| Compound | Symmetry | System | Functional | Remark | ⁶⁹Ga isotropic hyperfine coupling [MHz] | Anisotropic part (A∥ − a_iso)/2 of the ⁶⁹Ga hyperfine interaction [MHz] |
|---|---|---|---|---|---|---|
| wurtzite GaN | P63mc, no. 186 | N-on-Ga antisite defect, charge -2, spin 1, about C1 symmetry, nucleus: Ga with 4 N at 1.93 to 1.96 Å, 5.55 Å from the atom with the most spin | r2SCAN on HSE06 geometries | the state is in doubt; the ground state is unsure; the isotropic part lacks core polarization; in a test radical the isotropic part was over 25% off the all-electron value | 10.7 | 0.64 |
| beta-Ga2O3 | - | Li-for-Ga substitution neighboring a Ti-for-Ga substitution, charge +1, spin 1, on the Ga site with 4 O at a mean 1.84 Å and the Ga site with 6 O at a mean 2.00 Å, about C1 symmetry, nucleus: Ga with 4 O at 1.82 to 1.89 Å, 1.89 Å from the atom with the most spin | HSE | the isotropic part lacks core polarization | -39.3 | 0.62 |